Simulation summary

formula, space group, case, method, remark, vacuum work function [eV]
Ca2LaN2(11-20) surface, #166, film 3.7 angstroms in thickness, GGA-PBEsol, -, 1.86
IrRh2Co4(100) surface, #12, film 12.7 angstroms in thickness, HSE12s, doubtful, 4.18
BaCu2Si(10-10) surface, #194, film 7.2 angstroms in thickness, optB88-vdW, -, 3.09
ScAgZnAl, F-43m, "(110) surface, 9.1 Å film", GGA-PBEsol, -, 4.25
SrRuGe3(100) surface, #107, film 11.1 angstroms in thickness, GGA-PBEsol, -, 3.87
Fe2Co3, -, "(0001) film, about 8 Å thick ({111} on the underlying cubic axes), with Ni for the outermost Co", N12, -, 4.10
Ta3Ru4Al(11-20) surface, #166, film 10.9 angstroms in thickness, HSE06, -, 4.80
Zr3ZnIn2(110) surface, #123, film 6.5 angstroms in thickness, GGA-PBEsol, -, 3.83
SrMgAgZn(11-20) surface, #160, film 4.7 angstroms in thickness, r²SCAN, -, 3.08
Ti5Co3Al2(110) surface, #123, film 8.1 angstroms in thickness, BEEF-vdW, doubtful, 4.31
PdIn4(001) surface, #125, film 11.6 angstroms in thickness, GGA-PBEsol, -, 3.84
VW3N4(100) surface, #44, film 4.2 angstroms in thickness, r²SCAN, -, 4.19